Simulation summary

ordered RbBr0.5I0.5 in P4/mmm (fixed Cs2BrI cell) was studied in DFT (PBE), where its elastic tensor component C11 equals 20.87 GPa, its elastic tensor component C12 equals -1.11 GPa, its elastic tensor component C13 equals -0.83 GPa, its elastic tensor component C33 equals 20.57 GPa and its elastic tensor component C44 equals -2.01 GPa.

Within MACE-MPA-0 (machine-learned potential), FePtNiGa in F-43m is found to have an elastic tensor component C11 of 146.5 GPa, an elastic tensor component C12 of 202.0 GPa and an elastic tensor component C44 of 68.41 GPa.

Within revPBE, fcc Nb (remark: doubtful: the cell is unstable against strain in DFT) is found to have an elastic tensor component C11 of -14.60 GPa, an elastic tensor component C12 of 246.5 GPa and an elastic tensor component C44 of -45.57 GPa.

PtIrSi in F-43m was studied in MACE-MPA-0 (machine-learned potential), where its elastic tensor component C11 equals 177.3 GPa, its elastic tensor component C12 equals 207.3 GPa and its elastic tensor component C44 equals -42.73 GPa.

Within MACE-MPA-0 (machine-learned potential), In6Se in R-3m is found to have an elastic tensor component C11 of 9.59 GPa, an elastic tensor component C12 of 8.74 GPa, an elastic tensor component C13 of 9.77 GPa, an elastic tensor component C33 of 38.13 GPa and an elastic tensor component C44 of 3.92 GPa.

Within PET-OMat-S (machine-learned potential), RuFe3Pb4 in R3 is found to have an elastic tensor component C11 of 67.17 GPa, an elastic tensor component C12 of 70.63 GPa, an elastic tensor component C13 of 37.26 GPa, an elastic tensor component C33 of 132.0 GPa and an elastic tensor component C44 of 14.57 GPa.

Within GFN1-xTB (tight binding), Pt is found to have an elastic tensor component C11 of 198.3 GPa, an elastic tensor component C12 of 187.3 GPa and an elastic tensor component C44 of -15.27 GPa. In the lab, it shows a C11 of 347 GPa (fcc), a C12 of 250.7 GPa (single crystal, 300 K) and a C44 of 76 GPa (fcc).

Cu2PdSn in Fm-3m was studied in PET-OMat-S (machine-learned potential), where its elastic tensor component C11 equals 112.4 GPa, its elastic tensor component C12 equals 124.0 GPa and its elastic tensor component C44 equals 62.79 GPa.